Computed values

formula	symmetry	system	theory	remark	lowest stable charge [e]
ordered Ga0.5Al0.5Sb	No. 115	Cu_Al defect, an ordered alloy	r²SCAN+rVV10 with HSE06 band edges	this method missed its lab check	-2